With HSE, we obtain for Na₅Li₃S₄ (No. 6) (remark: doubtful: the cell and its end members may not have kept one structure) an energy of mixing from Li2S and Na2S in the Pnma structure of 2.801 meV/atom.